Simulation summary

According to r2SCAN, La₅Sn₂O₁₂ (C2/m, no. 12) has a lattice parameter a of 13.10 Å, a b-axis length of 6.215 Å and a c of 7.753 Å.
According to PBEsol, Co₇Ag₅Cu₂ (P3m1, no. 156) has a lattice parameter a of 2.637 Å and a c of 30.11 Å.
At the r2SCAN+rVV10 level, 1T-platinum disulphide shows a lattice parameter a of 3.553 Å and a c of 5.118 Å. Experiment gives it a = 3.537 Å (CdI2 type).
At the r2SCAN level, Pb replacing Bi (PbBi) in Ba₄ScBi₃O₁₂ (Im-3m, no. 229) (1 in 6) shows a lattice parameter a of 8.553 Å, an average distance from the dopant site to its 6 nearest neighbors of 2.153 Å and a per-atom volume change ΔV/V_0 of -0.616 %.